When carbon replacing aluminum in AlAs₄In₃ (P4̄3m) (ordered alloy) is calculated with HSE06 hybrid DFT (remark: this method missed its lab check), the most positive thermodynamically stable charge state is 1 e and the q_min (lowest stable charge state) is 0.00 e.
We ran rev-vdW-DF2 on Mo(NH)(OH)* + H* → Mo(NH)* + H₂O* on the Mo/N-terminated β-Mo₂N(001) surface (remark: this method puts whole depositions too far uphill; the program warned about an electronic state) and found that its energy of reaction with all species adsorbed separately is 2.01 eV.
We ran r2SCAN+rVV10 on tetrakis(dimethylamido)hafnium adsorbed on a full inhibitor layer of pivalic acid (bound by tBuCOOH + OH* → C5H9O2* + H2O; 2.8 per nm²) on amorphous SiO2 with 4.1 OH per nm² (1.45 nm² cell) (remark: not checked against measurements; one patch of a glass that a learned potential made; the slab has a lower form) and found that its adsorption energy of the intact molecule, negative when bound is -0.73 eV.
When gaseous HfF4(SMe2) (name: (dimethyl sulfide)tetrafluorohafnium) is calculated with binary-encounter-Bethe (BEB) theory on Hartree-Fock orbitals with an ωB97M-V threshold (remark: not checked against measurements; Hartree-Fock's electronic state may differ from DFT's), the k_ion (Maxwellian electrons, kBT = 2 eV) is 1.4e-16 m³/s, the k_ion (Maxwellian electrons, kBT = 3 eV) is 1.4e-15 m³/s, the k_ion (Maxwellian electrons, kBT = 5 eV) is 1.1e-14 m³/s and the k_ion (Maxwellian electrons, kBT = 10 eV) is 7.5e-14 m³/s.
When a Si atom (bonded to 2 H and 2 Cl, and to N of the surface) of intact adsorbed SiH2Cl2 on amorphous Si₃N₄ surface with 4.3 NH₂ and 4.3 NH groups per nm² (surface concentration Γ = 0.86 nm⁻²) is calculated with r2SCAN ΔSCF on r2SCAN+rVV10 geometries (remark: not checked against measurements; one small patch, and a learned potential made the glass; the surface is metastable, as it has a lower form), the Si 2p3/2 core-level shift relative to Si bonded to 2 H and 2 Cl in gas-phase SiH₂Cl₂ is -2.94 eV, the initial-state Si 2p3/2 binding-energy shift vs. Si bound to 2 H and 2 Cl in SiH₂Cl₂(g) is -1.47 eV and the Si 2p3/2 binding energy shift due to final-state effects (reference: Si attached to 2 H and 2 Cl in an isolated SiH₂Cl₂ molecule) is -1.47 eV.
When a single N-for-O substitution in an amorphous oxide with cation composition In:Ga:Zn = 5:1:3 (first coordination shell of the O site before defect formation: Zn 1.99 Å, In 2.08 Å, Zn 2.12 Å, In 2.19 Å) is calculated with DD-PBE0 (remark: a learned potential made the glass; not checked against measurements, and a related check on crystals missed; a single hole may be bound too weakly; one site in one model; may include the glass's own relaxation), the effective electron–electron correlation energy U is -0.16 eV.
We ran optB88-vdW//r2SCAN+rVV10 on an inhibitor layer of trimethylamine (bound by NMe3 → NMe3*) on amorphous HfO₂ with 6.7×10¹⁴ OH/cm² (A = 1.19 nm² per cell) (remark: r2SCAN+rVV10 missed its lab check on layers' densities and losses; one more molecule would fit; one patch of a glass that a learned potential made; this layer may not form) and found that its saturation density of molecules, until sites are exhausted or further molecules bind over 0.5 eV more weakly than the first is 2.5 molecules per nm².
We ran CCSD(T)//ωB97X-D3(BJ) on the dissociative attachment process e + RuOF → F⁻ + RuO in the gas phase (remark: not checked against measurements; some of this molecule's thresholds have a large triples correction; a ground state's spin is unsure) and found that its thermochemical reaction threshold ΔE(0 K) is 1.50 eV.
When polar orthorhombic (space group No. 29) HfO₂ co-substituted with Al (3.12% of cation sites) and Sc (3.12% of cation sites) plus compensating O-site vacancies (1.56% of O sites) (σ = 0, Hf₃₀AlScO₆₃ SQS (one configuration), homogeneous P reversal through P4_2/nmc) is calculated with DFT (PBEsol) (remark: the same calculation in r2SCAN+rVV10 missed its lab check; real films switch at far lower fields), the forward intrinsic coercive field (maximum-slope estimate from the switching path) is 17.4 MV/cm and the intrinsic coercive field for backward switching, from the steepest slope of the energy path is 11.7 MV/cm.
When C–F bond cleavage in chemisorbed CF, leaving C and F adatoms on Ru(0001) is calculated with RPBE//rev-vdW-DF2 (remark: not checked against measurements), the energy of reaction with all species adsorbed separately is -0.17 eV.
We ran DFT (PBEsol) on PdAl2 (Fm-3m) (r2SCAN structure) and found that its ρλ at constant λ is 7.85 ×10⁻¹⁶ Ω m².
When a stack of orthorhombic Hf0.5Zr0.5O2 between W(001) electrodes with 6.0 more O per nm² is calculated with DFT (PBEsol) (remark: one small model of the interface), the ΔN_Bader/A of the electrode (positive for electrons gained) is -7.01 per nm².